Simulation summary

Bi2O(SeO3)(SeO4) (P-1, triclinic) | HSE06+D3 | formation energy -0.95 eV/atom
RaBiO2(BO3) (P-62c, hexagonal) | DFT-r2SCAN | formation energy -2.02 eV/atom
ThGe (P6_3/mmc, hexagonal) | DFT-r2SCAN | formation energy -0.87 eV/atom
Ba3Ru4Ga12 (P4/mmm, tetragonal) | DFT-r2SCAN | formation energy -0.45 eV/atom
CaSi4O9 (C2/m, monoclinic) | DFT-r2SCAN | formation energy -3.05 eV/atom
NaZnGa3GeTe4 (P2_13, cubic) | r2SCAN+rVV10 | formation energy -0.44 eV/atom
LaSCl (P4/nmm) | DFT-r2SCAN | formation energy -2.63 eV/atom
ordered AlAs0.4375P0.5625 (P2/m, monoclinic) | DFT-r2SCAN | formation energy -0.65 eV/atom